| compound | system | functional | remark | Ea relative to separately adsorbed reactants [eV] |
|---|---|---|---|---|
| reaction CH2C(C)CH2* + O* → CH2C(C)CH* + OH* on the Ru(0001) surface | - | RPBE//rev-vdW-DF2 | - | 1.72 |
| reaction between adsorbed Al(CH3CH(CH2)CH3)2 and adsorbed TaF5 yielding Al(CH3CH(CH2)CH3)2F and TaF4 adsorbates on aluminum-terminated Al3Ta(110) | - | optB88-vdW//rev-vdW-DF2 | the same calculation in rev-vdW-DF2 missed its lab check | 0.01 |
| reaction Ir(hfac)(CO)2* + O* → Ir(CO)2* + CF3C(O)2CHC(CF3)O* on Ir(211) | hfac: hexafluoroacetylacetonate | optB88-vdW//rev-vdW-DF2 | the same calculation in rev-vdW-DF2 missed its lab check; the path may rise further; only an estimate, as no saddle converged | 1.70 |
| Al(C2H5)3Cl* + ScCl2* → Al(C2H5)2Cl* + Sc(C2H5)Cl2* step on the (111) surface of Al3Sc with mixed Al/Sc termination | - | rev-vdW-DF2 | this method missed its lab check; the saddle is only one stage's, and another may be higher; DFT didn't follow the whole path | 0.22 |
| reaction Ni(EtCp)2* + H* → Ni(EtCp)* + EtCpH* on Si-terminated NiSi2(111) | EtCpH: 1-ethylcyclopentadiene | r²SCAN+rVV10//rev-vdW-DF2 | the same calculation in rev-vdW-DF2 missed its lab check; the path may rise further; only an estimate, as no saddle converged | 1.15 |
| reaction CCHCH2CCCH2CHC* + O* → CCHCH2CCCHCHC* + OH* on the Rh(211) surface | - | optB88-vdW//rev-vdW-DF2 | the same calculation in rev-vdW-DF2 missed its lab check | 0.94 |
| reaction Mo(N(CH3)2)2(NH)* + H* → Mo(N(CH3)2)(NH)* + HN(CH3)2* on Mo/N-terminated β-Mo2N(001) | - | rev-vdW-DF2 | this method missed its lab check; the saddle is only one stage's, and another may be higher; DFT didn't follow the whole path | 1.70 |
| reaction Ti(CH3CH(CH3)O)* + H* → Ti* + CH3CH(CH3)OH* on Si-terminated C54-TiSi2(111) | - | r²SCAN+rVV10//rev-vdW-DF2 | the same calculation in rev-vdW-DF2 missed its lab check; the saddle is only one stage's, and another may be higher; DFT didn't follow the whole path | 1.88 |
| AlH(CH3)2* + RuCl2(CO)3* → AlH(CH3)2Cl* + RuCl(CO)3* step on the (100) surface of RuAl with Al termination | - | RPBE//rev-vdW-DF2 | close to its periodic image, so may depend on the cell's size; only an estimate, as no saddle converged | 0.39 |
| reaction Ni(tmeda)(C2H5)Cl* + H* → Ni(tmeda)Cl* + C2H6* on Al/Ni-terminated NiAl(110) | tmeda: tetramethylethylenediamine | r²SCAN+rVV10//rev-vdW-DF2 | the same calculation in rev-vdW-DF2 missed its lab check; further bonds break past the saddle | 0.74 |
| Ta(CH3)3Cl2* + SiCl3* → Ta(CH3)3Cl* + SiCl4* step on the (10-12) surface of TaSi2 with Si termination | - | optB88-vdW//rev-vdW-DF2 | the same calculation in rev-vdW-DF2 missed its lab check | 1.65 |
| elementary step Me-amd_ads + H2O2_ads → HMe-amd_ads + OOH_ads on the (111) facet of Cu | HMe-amd: N,N'-dimethylacetamidine, Me-amd: N,N'-dimethylacetamidinate | r²SCAN+rVV10//rev-vdW-DF2 | the same calculation in rev-vdW-DF2 missed its lab check; a lower minimum lies just before the saddle; the top lies below the separated reactants or products | -0.13 |
| reaction TiHF3* + H* → TiF3* + H2* on Al-terminated Al3Ti(110) | - | rev-vdW-DF2 | this method missed its lab check; the saddle is only one stage's, and another may be higher; DFT didn't follow the whole path | 0.87 |
| the reaction MoCl4* + SiH3* → MoCl3* + SiH3Cl* on Si-terminated tetragonal MoSi2(112) | - | r²SCAN+rVV10//rev-vdW-DF2 | the same calculation in rev-vdW-DF2 missed its lab check; further bonds break past the saddle | 0.68 |
| the reaction Al(CH3)3* + MoBr4* → Al(CH3)3Br* + MoBr3* on Mo(110) | - | optB88-vdW//rev-vdW-DF2 | the same calculation in rev-vdW-DF2 missed its lab check; close to its periodic image, so may depend on the cell's size; only an estimate, as no saddle converged; a reactant or product has no intact minimum | 0.23 |
| reaction Co(iPr-amd)2* + O* → Co(iPr-amd)* + CH3CH(CH3)NC(CH3)(O)NCH(CH3)CH3* on Co(0001) | iPr-amd: N,N'-diisopropylacetamidinate | rev-vdW-DF2 | this method missed its lab check; the barrier may be far too high, as the path may not begin at the reactant's lowest pose; only an estimate, as no saddle converged | 2.89 |
| cyclo[C(CH2)CHCHCHCH]* + O* → cyclo[C(CH2)CCHCHCH]* + OH* on Pt(111) | - | rev-vdW-DF2 | this method missed its lab check | 1.51 |
| reaction HCOOH* + O* → HCOO* + OH* on the W(110) surface | - | rev-vdW-DF2 | this method missed its lab check | 0.41 |
| reaction CoCp2* + H* → Co(Cp)* + CpH* on Al/Co-terminated CoAl(110) | - | rev-vdW-DF2 | this method missed its lab check; the program warned about an electronic state; the path may rise further; a lower path, on which other bonds change too, may exist; only an estimate, as no saddle converged | 1.50 |
| reaction of adsorbed TiBr4 with adsorbed AlH2 to give adsorbed AlH2Br and adsorbed TiBr3 on Al-terminated γ-TiAl(110) | - | optB88-vdW//rev-vdW-DF2 | the same calculation in rev-vdW-DF2 missed its lab check | 0.28 |
| reaction 2 NH* → NH2* + N* on N-terminated ε-TaN(10-11) | - | RPBE//rev-vdW-DF2 | a much lower path may exist | 2.19 |
| SiF* + H* → HF* + Si* on NbSi2 (10-12), Si-terminated surface | - | optB88-vdW//rev-vdW-DF2 | the same calculation in rev-vdW-DF2 missed its lab check | 2.30 |
| IrF5* + AlH3F* → IrHF5* + AlH2F* step on the (110) surface of IrAl with mixed Al/Ir termination | - | rev-vdW-DF2 | this method missed its lab check; only an estimate, as no saddle converged | 1.09 |